Simulation summary

Formula, Symmetry, Functional, Surface energy [J/m2]
Hf₃Ge(101) surface, "P4₂/n, tetragonal", r2SCAN, 2.02
LaMgCu(112̄1) surface, "P6̄2m, hexagonal", r2SCAN, 0.92